Calculations on a thin (100)-oriented layer of SnHfSc (t_film ≈ 8 Å, surface ∥ parent {110}_tet, Zr replacing the outermost Sc) with HSE06 yield a density of states within about 0.2 eV of the Fermi energy of 0.782 states/eV per atom. With HSE06, we obtain for the (100) surface plane of Co2YSi2 (space group I4/mmm) (7.7 Å thin film) a density of states within about 0.2 eV of the Fermi energy of 0.439 states/eV per atom. Calculations on the (110) surface plane of Ni2PtRh (space group P4mm) (3.8 Å thin film) with vdW-DF2 yield a density of states within about 0.2 eV of the Fermi energy of 2.046 states/eV per atom, an electron spin polarization in an energy window around E_F of -24.64 % and a largest on-site spin moment of 0.659 μB. With LDA, we obtain for Ni2B (space group Fm-3m) a density of states within about 0.2 eV of the Fermi energy of 0.381 states/eV per atom and a mean magnitude of the group velocity on the Fermi surface of 5.397 10⁵ m/s. With rev-vdW-DF2, we obtain for the (110) surface plane of CuAu4 (space group I4/mmm) (8.1 Å thin film) a density of states within about 0.2 eV of the Fermi energy of 0.319 states/eV per atom. Calculations on a thin (010)-oriented layer of AgPt5Ca6 (slab thickness ca. 7 Å, Miller indices {110} in the underlying cubic lattice, Sr substitution at the outermost Ca positions) with PBEsol (remark: doubtful) yield a density of states within about 0.2 eV of the Fermi energy of 0.230 states/eV per atom. Calculations on the (11-20) surface plane of Rh2Ru (space group P-3m1) (6.7 Å thin film) with BLYP yield a density of states within about 0.2 eV of the Fermi energy of 1.576 states/eV per atom. Calculations on the (001) surface plane of Zn3ScMg (space group Cmcm) (8.7 Å thin film) with r2SCAN yield a density of states within about 0.2 eV of the Fermi energy of 0.705 states/eV per atom. Calculations on Zr3Mg (space group Pmmn) with LDA yield a density of states within about 0.2 eV of the Fermi energy of 0.902 states/eV per atom, a Voigt–Reuss–Hill shear modulus of 46.19 GPa, a Hill Young's modulus E_H of 118.3 GPa, a Poisson's ratio (Hill) of 0.280, a v_L (polycrystal) of 5.085 km/s and a S-wave velocity of the polycrystalline material of 2.809 km/s. With N12, we obtain for the (110) surface of Y5Pd4In (space group P4/mmm) (9.9 Å film) (remark: doubtful) a density of states within about 0.2 eV of the Fermi energy of 0.741 states/eV per atom. With r2SCAN, we obtain for Cd2SeTe (space group P4/nmm) a density of states within about 0.2 eV of the Fermi energy of 0.217 states/eV per atom. With r²SCAN+D3(BJ)-ATM, we obtain for the (100) surface plane of Ga3NbTi4 (space group I4/mcm) (10.1 Å thin film) a density of states within about 0.2 eV of the Fermi energy of 0.613 states/eV per atom, an electron spin polarization in an energy window around E_F of 8.08 % and a largest on-site spin moment of 1.106 μB.